{"formula": "BeCa5Mn11P12Zn", "sg": "No. 1", "xc": "DFT (r2SCAN)", "maximum local moment m_max [Bohr magnetons]": 3.87, "magnetisation μ0M [T]": 0.00, "ferromagnetic stabilization energy relative to the lowest competing magnetic order [meV per magnetic atom]": -393}
{"formula": "O14Os3Sn4", "sg": "No. 58", "xc": "DFT (r2SCAN)", "maximum local moment m_max [Bohr magnetons]": 0.73, "magnetisation μ0M [T]": 0.00}
{"formula": "B4TiV2", "sg": "No. 71", "xc": "DFT (PBEsol)", "D_calc [g/cm3]": 5.30, "formation energy with respect to competing phases [meV atom⁻¹]": 18, "total DOS at the Fermi energy [per eV per atom]": 0.18}
{"formula": "CdP8N14", "sg": "Cmce", "xc": "r2SCAN+rVV10", "shear elastic modulus [GPa]": 93, "modulus of elasticity [GPa]": 229}
{"formula": "I8La6Pd", "sg": "No. 148", "xc": "r2SCAN+rVV10", "magnetization M [Bohr magnetons per atom]": 0.00}
{"formula": "ordered Cd0.5Zn0.5S", "sg": "No. 31", "xc": "r2SCAN+rVV10", "volume per atom [A^3/atom]": 22.0}
{"formula": "Ta2AlSi2", "sg": "P4/mbm", "xc": "DFT (r2SCAN)", "enthalpy of formation [eV atom⁻¹]": -0.38}
{"formula": "InO6TeTl", "sg": "No. 113", "case": "(100) face", "xc": "r2SCAN+rVV10", "surface energy [J/m2]": 1.26}
{"formula": "Li3LaN2", "sg": "Ia-3", "xc": "DFT (r2SCAN)", "shear elastic modulus [GPa]": 30, "modulus of elasticity [GPa]": 79}
{"formula": "NaSbSr2Te", "sg": "No. 129", "xc": "hybrid DFT (HSE06)", "calculated Eg^dir [eV]": 1.29, "calculated SOC-corrected band gap [eV]": 1.07}
{"formula": "Rb2PdTe2", "sg": "Immm", "case": "interstitial H", "xc": "r2SCAN+rVV10, against HSE06's band edges", "donor CTL below the CB minimum [eV]": 0.56, "acceptor CTL w.r.t. VBM [eV]": 0.69, "min(ET − EV, EC − ET) for the deepest defect level [eV]": 0.54, "E_f(H_i⁺, EF = E_VBM) [eV]": 1.20}
{"formula": "ZrFe2Si2", "sg": "I4/mmm", "case": "(103) surface", "xc": "DFT (r2SCAN)", "electron work function [eV]": 4.26}
{"formula": "CuHfKSe2Te", "sg": "No. 12", "xc": "DFT (r2SCAN)", "enthalpy of formation [eV atom⁻¹]": -1.16}
{"formula": "AlCr3O6", "sg": "No. 148", "xc": "DFT (r2SCAN)", "magnetization M [Bohr magnetons per atom]": 0.00}
{"formula": "rhombohedral AlLaO3", "xc": "G0W0 from r2SCAN", "offset of the lowest direct bandgap above the fundamental bandgap in one-shot GW before excitonic corrections [eV]": 0.11}
{"formula": "Ni23Y6", "sg": "No. 225", "case": "(100) face", "xc": "DFT (r2SCAN)", "surface energy [J/m2]": 1.81}
{"formula": "Sn5Te6", "sg": "R-3m", "xc": "r2SCAN+rVV10", "D_calc [g/cm3]": 6.45, "formation energy with respect to competing phases [meV atom⁻¹]": -2, "cohesive energy [eV atom⁻¹]": 3.21, "total DOS at the Fermi energy [per eV per atom]": 0.42}
{"formula": "Ga2Ru2Ti", "sg": "No. 139", "xc": "DFT (r2SCAN)", "enthalpy of formation [eV atom⁻¹]": -0.61}
{"formula": "OsRaSc2", "sg": "No. 63", "xc": "DFT (r2SCAN)", "enthalpy of formation [eV atom⁻¹]": -0.27}
{"formula": "AuBaCsPt", "sg": "No. 59", "case": "(001) face", "xc": "DFT (r2SCAN)", "surface energy [J/m2]": 0.08}
{"formula": "BiSe2", "sg": "C2/m", "xc": "optB86b-vdW", "D_calc [g/cm3]": 7.36, "formation energy with respect to competing phases [meV atom⁻¹]": 23}
{"formula": "In3O4W2", "sg": "No. 11", "xc": "r2SCAN+rVV10", "magnetization M [Bohr magnetons per atom]": 0.00}
{"formula": "HgIn2S4Se2Sn", "sg": "No. 141", "xc": "r2SCAN+rVV10", "magnetization M [Bohr magnetons per atom]": 0.00}
{"formula": "N4Sc4Zr", "sg": "No. 12", "xc": "revTPSS", "magnetization M [Bohr magnetons per atom]": 0.00}